At the hybrid DFT (HSE06) level, Mg replacing Ga paired with a vacant P site in zinc-blende gallium monophosphide [F-43m] (charge +1, spin 1/2, about C3v symmetry, nucleus: P with 4 Ga at 2.32 to 2.39 Å, 2.32 Å from the atom with the most spin, mean of 3 alike) (remark: this charge is never the stable one; the isotropic part lacks core polarization) shows a ³¹P principal hyperfine coupling constant (smallest in magnitude) of -2.73 MHz, an intermediate-magnitude principal value of the ³¹P hyperfine tensor of -4.33 MHz and a largest-magnitude principal value of the ³¹P hyperfine tensor of 14.1 MHz.
According to hybrid DFT (HSE06), Si replacing In paired with a vacant P site in zinc-blende indium monophosphide (charge +1, spin 1/2, about Cs symmetry, nucleus: P with 4 In at 2.55 to 2.57 Å, 6.27 Å from the atom with the most spin) (remark: the isotropic part lacks core polarization) has a ³¹P principal hyperfine coupling constant (smallest in magnitude) of 22.8 MHz, an intermediate-magnitude principal value of the ³¹P hyperfine tensor of 23.3 MHz and a largest-magnitude principal value of the ³¹P hyperfine tensor of 41.7 MHz.
At the hybrid DFT (HSE06) level, P replacing C paired with vanadium replacing Si in 4H-carborundum (4H polytype, charge +1, spin 1/2, on the quasi-cubic site of C and the quasi-cubic site of Si, about Cs symmetry, nucleus: P with 3 Si at 2.17 Å and 1 V at 2.31 Å, part of the defect, 2.31 Å from the atom with the most spin) (remark: the isotropic part lacks core polarization) shows a ³¹P principal hyperfine coupling constant (smallest in magnitude) of -78.6 MHz, an intermediate-magnitude principal value of the ³¹P hyperfine tensor of -78.7 MHz and a largest-magnitude principal value of the ³¹P hyperfine tensor of -88.3 MHz.
According to hybrid DFT (HSE06), P replacing Si paired with a vacant Si site in zircon-type hafnium(IV) silicate (charge 0, spin 1/2, about C1 symmetry, nucleus: P with 4 O at 1.54 to 1.55 Å, part of the defect, 4.4 Å from the atom with the most spin) (remark: the isotropic part lacks core polarization) has a ³¹P principal hyperfine coupling constant (smallest in magnitude) of 0.62 MHz, an intermediate-magnitude principal value of the ³¹P hyperfine tensor of -0.64 MHz and a largest-magnitude principal value of the ³¹P hyperfine tensor of -0.72 MHz.
At the hybrid DFT (HSE06) level, N on O's site next to P on Si's site in ZrSiO4 [I41/amd] (charge +1, spin 1/2, about Cs symmetry, nucleus: P with 3 O at 1.54 Å and 1 N at 1.63 Å, part of the defect, 1.63 Å from the atom with the most spin) (remark: the isotropic part lacks core polarization) shows a ³¹P principal hyperfine coupling constant (smallest in magnitude) of -84.9 MHz, an intermediate-magnitude principal value of the ³¹P hyperfine tensor of -85.2 MHz and a largest-magnitude principal value of the ³¹P hyperfine tensor of -91.4 MHz.